1. Hf(CH3OH)(MeCp)2(NH) adsorbed on Hf/N-terminated HfN(100): rev-vdW-DF2 (remark: a pose with a barely broken bond is lower; some starts fell apart, so it may be short-lived) shortest interfacial Hf–N bond, adsorbate Hf to surface N 2.36 Å, d_min(Hf_ads-Hf_surf) 3.16 Å, shortest interfacial C–Hf bond, adsorbate C to surface Hf 2.38 Å, shortest interfacial H–Hf bond, adsorbate H to surface Hf 2.33 Å, shortest interfacial O–Hf bond, adsorbate O to surface Hf 2.27 Å, shortest interfacial N–Hf bond, adsorbate N to surface Hf 2.05 Å